DFT results

Within DFT (r2SCAN), Ac4Ti3O12 [P63] is found to have a net magnetic moment of 0.0 μB per atom.
Si7C7H9 [C2/m] was studied in DFT (r2SCAN), where its density equals 1.94 g/cm³, its energy above competing phases equals 103 meV/atom and its cohesive energy equals 4.79 eV/atom.
Ta3Ru2Hg2 [I4/mmm, no. 139] was studied in DFT (r2SCAN), where its density equals 15.54 g/cm³, its cohesive energy equals 5.40 eV/atom and its states at Fermi level equals 0.425 per eV per atom.
The (010) surface of Ga4As2O9 [Pmc21] was studied in DFT (r2SCAN), where its surface energy equals 0.7 J/m².
KMn8O16 [P4/n, no. 85] was studied in DFT (PBEsol), where its net magnetic moment equals 0.0 μB per atom.
The (100) facet of GeAs2O7 [P21/c, no. 14] (atoms: as cut) was studied in r²SCAN+rVV10, where its semilocal ionisation energy equals 8.91 eV and its semilocal electron affinity equals 5.32 eV.
Zr2InPbC [P-3m1, no. 164] was studied in r²SCAN+rVV10, where its calculated band gap equals 0.0 eV.
Within DFT (r2SCAN), the (111) facet of Sc2B3C [Cmcm, no. 63] is found to have a surface energy of 1.9 J/m².